Simulation summary

Compound; Space group; System; Theory; Remark; Work function [eV]
CuFeSb; -; (100) surface slab, ~8 Å thick, outermost Cu replaced by Ag; DFT-PBEsol; -; 4.53
(10-10) BaIrGa2 surface; #194; t_film = 3.7 Å; r2SCAN+D3(BJ)-ATM+SOC; doubtful; 3.18
(010) Nb3Mo2Ru surface; #65; t_film = 6.7 Å; hybrid DFT (HSE06); -; 4.61
(010) BaPd2SnSb surface; #11; t_film = 9.3 Å; DFT-PBEsol; -; 3.89
(10-10) HfCu2Al surface; #194; t_film = 3.6 Å; HSE03; -; 3.60
Sc5Si2Te2; -; (001) surface slab, thickness: approx. 11 Å, indexing: ordered cell; hybrid DFT (HSE06); -; 2.82
(110) CaY4Rh5 surface; #123; t_film = 7.2 Å; HSE12s; -; 3.65
(100) Nb5Sn surface; #65; t_film = 9.2 Å; DFT (r2SCAN); -; 4.62